Computed values

With harmonic transition-state theory on rev-vdW-DF2, we obtain for the reaction Ru(C2H5)Cp(CO)2* + H* → Ru(C2H5)(CO)2* + CpH* on Ru(0001) precovered with 10.1 H per nm² (1.59 nm² cell) (remark: this method missed its lab check on clean surfaces' barriers; the layer rearranges into a higher form than its reference, and a lower one may exist; the search may have missed a lower arrangement of the layer; a lower path, on which other bonds change too, may exist; only an estimate, as no saddle converged; may be too fast, as any rise to the separated fragments isn't counted) a base-10 logarithm of the per-site forward rate constant in s⁻¹ at 200 °C and unit coverages of -9.8, a base-10 logarithm of the per-site forward rate constant in s⁻¹ at 300 °C and unit coverages of -5.6 and a base-10 logarithm of the per-site forward rate constant in s⁻¹ at 400 °C and unit coverages of -2.7.

Calculations on the reaction Rh(Cp)* → Rh* + (Cp)* on Rh(211) with harmonic transition-state theory on optB88-vdW//rev-vdW-DF2 (remark: the same calculation in rev-vdW-DF2 missed its lab check on barriers) yield a log10(k_1/s⁻¹), forward step, T = 200 °C of 8.1, a log10(k_1/s⁻¹), forward step, T = 300 °C of 8.9, a log10(k_1/s⁻¹), forward step, T = 400 °C of 9.5 and a log10 of the backward rate constant in site⁻¹ s⁻¹ at 300 °C and unit coverages of 9.8.

Calculations on the reaction MoOCl4* → MoCl4* + O* on Mo(110) precovered with 10.7 NH per nm² (1.12 nm² cell) with harmonic transition-state theory on r²SCAN+rVV10//rev-vdW-DF2 (remark: the same calculation in rev-vdW-DF2 missed its lab check on clean surfaces' barriers; the layer rearranges into a higher form than its reference, and a lower one may exist; may be too fast, as any rise to the separated fragments isn't counted) yield a log10(k_1/s⁻¹), forward step, T = 200 °C of 7.0, a log10(k_1/s⁻¹), forward step, T = 300 °C of 8.0, a log10(k_1/s⁻¹), forward step, T = 400 °C of 8.8 and a base-10 logarithm of the reaction probability per incident gas molecule at 300 °C, if not blocked by the layer of 0.0.

With harmonic transition-state theory on r²SCAN+rVV10//rev-vdW-DF2, we obtain for the reaction Ir(EtCp)* + O* → Ir(cyclo[C(CHCH3)CHCHCHCH])* + OH* on Ir(211) (remark: the same calculation in rev-vdW-DF2 missed its lab check on barriers) a base-10 logarithm of the per-site forward rate constant in s⁻¹ at 200 °C and unit coverages of 0.5, a base-10 logarithm of the per-site forward rate constant in s⁻¹ at 300 °C and unit coverages of 2.8, a base-10 logarithm of the per-site forward rate constant in s⁻¹ at 400 °C and unit coverages of 4.5 and a log10 of the backward rate constant in site⁻¹ s⁻¹ at 300 °C and unit coverages of -3.2.

Calculations on the reaction Ti(N(CH3)2)3(Cp)* → Ti(N(CH3)2)2(Cp)* + N(CH3)2* on Si-terminated C49-TiSi2(021) (axes a < c < b) with harmonic transition-state theory on optB88-vdW//rev-vdW-DF2 (remark: the same calculation in rev-vdW-DF2 missed its lab check on barriers) yield a log10(k_1/s⁻¹), forward step, T = 200 °C of 2.9, a log10(k_1/s⁻¹), forward step, T = 300 °C of 4.2, a log10(k_1/s⁻¹), forward step, T = 400 °C of 5.2, a log10 of the backward rate constant in site⁻¹ s⁻¹ at 300 °C and unit coverages of -5.9 and a log₁₀ of the surface reaction probability per collision from the gas phase at 300 °C of -5.5.

With harmonic transition-state theory on optB88-vdW//rev-vdW-DF2, we obtain for the decomposition of surface-bound OCHNCHC(O)O to surface-bound OCHNCHCO and oxygen adatom on Cu(111) (remark: the same calculation in rev-vdW-DF2 missed its lab check on barriers) a log10(k_1/s⁻¹), forward step, T = 200 °C of 4.1, a log10(k_1/s⁻¹), forward step, T = 300 °C of 5.7, a log10(k_1/s⁻¹), forward step, T = 400 °C of 6.9 and a log10 of the backward rate constant in site⁻¹ s⁻¹ at 300 °C and unit coverages of 11.1.

With harmonic transition-state theory on r²SCAN+rVV10//rev-vdW-DF2, we obtain for the CH₃NH* fragmentation step giving CH₃* + NH* on a CoSi(100) slab with an Co/Si mixed termination (remark: the same calculation in rev-vdW-DF2 missed its lab check on barriers; the slab's lower magnetic state isn't used) a log10(k_1/s⁻¹), forward step, T = 200 °C of -6.3, a log10(k_1/s⁻¹), forward step, T = 300 °C of -2.9, a log10(k_1/s⁻¹), forward step, T = 400 °C of -0.4 and a log10 of the backward rate constant in site⁻¹ s⁻¹ at 300 °C and unit coverages of -2.8.